Calculated properties

GLLB-SC run on NaBaTiBiO6 [F-43m, No. 216], pressurized to 12 GPa (remark: doubtful) finished: direction-averaged hole mass mh (harmonic mean) = 1.520 m0
DFT (LDA) run on ordered Ca0.5Sr0.5HfO3 [Amm2, No. 38] (remark: doubtful) finished: direction-averaged hole mass mh (harmonic mean) = 1.702 m0
DFT-PBEsol run on ordered GaP0.25As0.5Sb0.25 [I-42m, No. 121] finished: direction-averaged hole mass mh (harmonic mean) = 0.080 m0
optB88-vdW run on ordered InSe0.5S0.5, free-standing 2D crystal, +1% equibiaxial in-plane strain finished: direction-averaged hole mass mh (harmonic mean) = 3.490 m0
PBEsol+D3(BJ) run on beta-P4S5, +3.6% shear, axes [100] and [010] (remark: doubtful) finished: direction-averaged hole mass mh (harmonic mean) = 1.936 m0
PBE+D3 run on TeI, free-standing 2D crystal, +1.5% equibiaxial in-plane strain finished: direction-averaged hole mass mh (harmonic mean) = 1.160 m0
vdW-DF-cx run on ordered In0.25Ga0.75S [P3m1, No. 156], +1% isotropic strain within the (0001) plane finished: direction-averaged hole mass mh (harmonic mean) = 0.385 m0
DFT-r2SCAN run on GaTe, free-standing 2D crystal, at the lattice parameters of GaSe (remark: doubtful) finished: direction-averaged hole mass mh (harmonic mean) = 0.183 m0